First-principles data

According to DFT-r2SCAN, the recoil ejection of Mo from the surface of S/Mo(100) at a coverage of 10.1 atoms/nm² (Mo launched straight out along the surface normal, 9×Mo-Mo + 4×Mo-S bonds, 1.56 Å under the highest atom, A = 0.79 nm², T = 0 K) has a mean length of its Mo-Mo bonds to the surface (before the kick) of 3.01 Å, a mean length of its Mo-S bonds to the surface (before the kick) of 2.50 Å, a Bader charge of the kicked Mo (before the kick) of 0.62 e, a mean Bader charge of the Mo bonded to it (before the kick) of 0.32 e and a mean Bader charge of the S bonded to it (before the kick) of -0.78 e.